Compound, Space group, Case, Method, Result
zircon-type hafnium silicate, -, "silicon vacancy neighboring phosphorus substituting for silicon (V_Si–P_Si), q = 0, point group C1", PBEsol at r2SCAN's lattice, average distance between the defect P atom and 4 neighboring O atoms 1.549 Å; O–O bond length at the defect 1.323 Å
alpha-quartz SiO2, P3221, "P on Si's site next to Sn on Si's site, charge 0, C1 symmetry", PBEsol at r2SCAN's lattice, average distance between the defect P atom and 4 neighboring O atoms 1.545 Å